According to r²SCAN+rVV10, CF adsorbed on the clean, buckled-dimer Si(100)-p(2×2) surface (coverage 0.85 per nm², reacted: split into C (on Si) and F (on Si), 1 C-F bond opened) (remark: this method missed its lab check; other products may be lower) has a reactive adsorption energy from the gas (negative if exothermic) of -5.87 eV.
At the r²SCAN+rVV10 level, adsorbed NF₃ on a dried amorphous SiO₂ surface having strained, exposed Si atoms and 1.4 free OH groups per nm² (coverage 0.69 per nm², reacted: split into NOF (with O from the surface, unbound) and 2 × F (on Si), 2 F-N bonds opened) (remark: this method missed its lab check; one small patch, and a learned potential made the glass; the surface is metastable, as it has a lower form; other products may be lower) shows a reactive adsorption energy from the gas (negative if exothermic) of -5.43 eV.